| Compound | System | Method | Spin-up minus spin-down electron count in the atom's Voronoi cell [electrons] |
|---|---|---|---|
| Si | iron interstitial paired with a substitutional indium impurity (Fe(i)–In(Si)), charge +1, spin 2, about Cs symmetry, nucleus: Si with 3 Si at 2.34 to 2.38 Å, 1 Fe at 2.41 Å and 1 In at 2.65 Å, 2.41 Å from the atom with the most spin, mean of 2 alike | DD-PBE0 on HSE06 geometries | 0.153 |
| 4H-CSi | oxygen interstitial paired with carbon-site boron (O(i)–B(C)), 4H polytype, charge +2, spin 1/2, on the quasi-cubic site of C, about Cs symmetry, nucleus: Si with 4 C at 1.88 to 1.90 Å, 2.91 Å from the atom with the most spin | DD-PBE0 on HSE06 geometries | 0.007 |